r2SCAN+rVV10 predicts that a surface O atom (bonded to 3 Hf, and to Hf of the adsorbate; 1.4 Å below the adsorbate-free surface's top heavy atom) beside the adsorbed product of the step O-HfBr3* + H2O → O-HfBr2(OH)* + HBr (earlier: HfBr4 binds at O-H and loses Br as HBr) on hydroxylated monoclinic HfO₂(1̄11) surface (2.3 terminal OH/nm², 2.3 bridging OH/nm²) (coverage 0.76 per nm²) (remark: the product may have lower forms) has a shortest O–Hf bond of 2.12 Å, a distance from O to its farthest bonded Hf neighbor of 2.30 Å and a length of the O-Hf bond to the adsorbed species of 2.22 Å.